compound & system & method & remark & result \\
\hline
low quartz (silicon dioxide) & carbon–potassium defect pair (C$_{O}$–K$_{i}$), net spin 2 μB at charge +1 and 1 μB at charge 0, in a metastable form at charge 0 & HSE06 hybrid DFT & such values missed their lab check & relaxation energy (charge +1, from the geometry of charge 0) 1.26 eV; Huang Rhys factor (charge +1, from the geometry of charge 0) 32; effective phonon energy (charge +1, along the +1/0 configuration coordinate) 32 meV; relaxation energy (charge 0, from the geometry of charge +1) 1.21 eV; Huang Rhys factor (charge 0, from the geometry of charge +1) 30; effective phonon energy (charge 0, along the +1/0 configuration coordinate) 33 meV \\
vdW heterojunction of 1L MgCl$_2$ on 1L SnS$_2$ with antiparallel AbC-BaC stacking order & sites lettered from the bottom, anions in capitals, strained to a common lattice & optB86b-vdW & not checked against measurements & energy relative to AbC AcB stacking 0.34 meV per unit cell; interlayer spacing between the facing atomic planes 3.095 Å; electrostatic potential step (vacuum above minus below) 110.5 mV; interlayer shear mode of rigid layers 18.8 cm-1; interlayer breathing mode of rigid layers 38.2 cm-1 \\